Simulation summary

1. cubic MgZrF6: SOGGA static k value 5.5
2. Rb2PdH6 (Fm-3m): DFT (r2SCAN) static k value 5.3
3. Na7TaO6 (R3, #146): r2SCAN+D3(BJ)-ATM static k value 10.7
4. La2Se3 (P-3m1, #164): r2SCAN+D3(BJ) static k value 18.5
5. NaLaTe2 (R-3m, #166): r2SCAN+D4 static k value 14.1
6. Rb2PdHg2Cl8 (C2/m, #12): r2SCAN+D3(BJ)-ATM static k value 7.6
7. Ba2ZnO2Br2 (C2/m, #12): DFT (PBEsol) static k value 11.8
8. AlGa5N6 (R3, #146): DFT (PBEsol) static k value 10.1
9. KRbTl2O2 (Cm), -1.6% biaxial strain in the (010) plane: r2SCAN+D3(BJ) static k value 9.4
10. 8H-SiC, +1.5% uniaxial deformation along [1-100]: DFT (PBEsol) static k value 10.6; vs expt.: unstrained SiC (cubic): static permittivity = 9.72 (298 K, from infrared)
11. Be2Cd2STe3 (Pmm2): DFT (PBEsol) (remark: doubtful) static k value 11.3
12. BaCl4 (P-1): DFT (PBEsol) static k value 14.0